Simulation summary

- gas-phase dissociative electron attachment e⁻ + ZrCl4(py) → ZrCl3(py)⁻ (rearranged) + Cl, py: pyridine: ωB97M-V//ωB97X-D3(BJ) (remark: not checked against measurements) thermodynamic energy threshold E_thr at 0 K 2.46 eV
- a shorted capacitor of polar (Pca21) Hf0.5Zr0.5O2 (111) between Ru(0001) electrodes, 6 cation planes thick, ordered alloy, hcp Ru strained to fit the film, abrupt single-domain model, polarization counted from cubic fluorite, with 1/4 O added for each outermost cation at its top interface, polarized toward the top interface: PBEsol on r2SCAN+rVV10 geometries (remark: not checked against measurements) shift in the top-electrode electron injection barrier, referenced to the stoichiometric interface -0.04 eV
- amorphous In-Ga-Zn oxide (In:Ga:Zn = 10:1:1), In atom (bonded to 5 O; 2.86 Å from the defect) at interstitial H (charge +1; as a hydroxyl; nearest metals Zn at 2.4 Å, In at 2.6 Å, Ga at 2.6 Å, In at 2.7 Å and In at 2.8 Å): LAK on r2SCAN geometries (remark: such values missed their lab check, which had only other elements; a learned potential made the glass) nuclear quadrupole interaction constant C_Q(¹¹⁵In) 236 MHz
- adsorbed CF₃COOH on hydroxylated alpha-Al₂O₃(0001), 15.3 bridging OH/nm², coverage 0.73 per nm², intact: r2SCAN+rVV10 (remark: not checked against measurements; partly dissociated, with a bond stretched by over 18%) E_ads (negative for stable adsorption) -1.18 eV
- zinc-blende SiGe [F4̄3m], Fᵢ, an ordered alloy, charge -1: r2SCAN meta-GGA (remark: such values missed their lab check; one k-point can split like atoms by about 0.3 eV; the frozen core may make Si's shifts 10 to 20% too large) ΔEB(Si 2p) w.r.t. perfect bulk (initial-state approx., 1 atom, 1.8 Å from defect center) -0.03 eV, Si 2p ΔBE (initial state, defective minus perfect crystal, 3-atom average at 2.5 Å from the defect center) -0.30 eV, Si 2p ΔBE (initial state, defective minus perfect crystal, 4-atom average at 4.5 Å from the defect center) -0.26 eV
- hydroxylated m-ZrO₂(1̄11), bridging OH coverage 4.5 nm⁻², reaction O-H* + Zr(NMe2)4 → O-Zr(NMe2)3* + HNMe2 (Zr(NMe2)4 = tetrakis(dimethylamido)zirconium) at a full inhibitor layer of bis(dimethylamino)dimethylsilane (bound by SiMe2(NMe2)2 + H* → SiC4H12N* + C2H7N; 2.3 per nm²), 1.33 nm² cell, gas at 10 Pa: transition-state theory on ωB97M-V//r2SCAN+rVV10 (remark: not checked against measurements; from a constrained structure, not a true saddle; the reference layer relaxed to a lower form; with estimated vibrations) log10 of the surface reaction rate constant relative to the adsorbed state, k in s⁻¹, T = 250 °C -42.7
- InGaZnO₄ with an amorphous structure, O atom (bonded to 2 In and 1 Ga; 2.85 Å from the defect) at interstitial H (charge -1; as H on metal; nearest metals In at 1.9 Å, In at 2.2 Å, Ga at 2.6 Å, Ga at 2.6 Å and Zn at 2.8 Å): HSE06 on r2SCAN geometries (remark: such values missed their lab check; a learned potential made the glass; usually not the lowest form at this charge) ¹⁷O C_Q 5.18 MHz
- *CH₃C(C)CH₃ → *CH₃C(C)CH₂ + *H over Ru(0001): harmonic transition-state theory on rev-vdW-DF2 (remark: this method missed its lab check on barriers) log10(kf/s⁻¹) at 200 °C 6.5, log10(kf/s⁻¹) at 300 °C 7.6, log10(kf/s⁻¹) at 400 °C 8.3, log10 of the reverse rate constant in s⁻¹ at 300 °C, per site at unit coverages 4.5